First-principles data

Within DFT-PBEsol, cubic Ni₂AgCu (Fm3̄m) is found to have a magnetization M of 0.10 μB/atom.